Computed values

## Au2Zn2In (100) surface (space group I4/mmm), film thickness 9.2 Å
r²SCAN+D3(BJ)+SOC results
remark: doubtful: it includes the strain energy of another functional's geometry
surface energy: 1.13 J m⁻²

## Ba2AgSi (11-20) surface (space group R3m), film thickness 4.6 Å
DFT (PBEsol) results
surface energy: 0.56 J m⁻²

## W7Ni6 (space group R-3m), (10-11) surface, 8.1 Å film
r²SCAN+rVV10 results
surface energy: 3.58 J m⁻²

## Mg2Si (space group Fm-3m), (311) surface, 11.4 Å film
PET-OMat-S (machine-learned potential) results
surface energy: 1.10 J m⁻²

## CaPd2GaGe (100) surface (space group P4/nmm), film thickness 6.2 Å
hybrid DFT (HSE06) results
remark: doubtful: it includes the strain energy of another functional's geometry
surface energy: 1.01 J m⁻²

## KTe (space group P63/mmc), (11-20) surface, 13.9 Å film
r²SCAN+rVV10 results
surface energy: 0.34 J m⁻²

## ZrB12 (001) surface (space group Fm-3m), film thickness 3.7 Å
PET-OMat-S (machine-learned potential) results
surface energy: 3.30 J m⁻²

## L12 Pt3In (space group Pm-3m), (111) surface, 9.2 Å film
r²SCAN+D3(BJ)+SOC results
surface energy: 1.91 J m⁻²

## Zr10Ga6N (11-20) surface (space group P-31m), film thickness 8.1 Å
hybrid DFT (HSE06) results
remark: doubtful: it includes the strain energy of another functional's geometry
surface energy: 2.01 J m⁻²

## BaAg2GaSn (space group P4/nmm), (100) surface, 11.8 Å film
CHGNet 0.3.0 (machine-learned potential) results
surface energy: 0.29 J m⁻²

## Zr3CoSi2 (100) surface (space group Pnma), film thickness 10.5 Å
DFT (PBEsol) results
surface energy: 1.93 J m⁻²

## Ru2O5 (space group C2/m), (001) surface, 9.7 Å film
BEEF-vdW results
surface energy: 0.59 J m⁻²

## V4GaGeC2 (11-20) surface (space group P-6m2), film thickness 5.9 Å
DFT (r2SCAN) results
surface energy: 2.63 J m⁻²

## CaScTaIr2 (100) surface (space group I-4m2), film thickness 4.3 Å
hybrid DFT (HSE06) results
remark: doubtful: it includes the strain energy of another functional's geometry
surface energy: 1.53 J m⁻²

## Mg2YGa4 (001) surface (space group C2/c), film thickness 8.7 Å
DFT (PBEsol) results
surface energy: 1.01 J m⁻²

## YFeF6 (001) surface (space group Fm-3m), film thickness 12.3 Å
PET-OMat-S (machine-learned potential) results
surface energy: 0.58 J m⁻²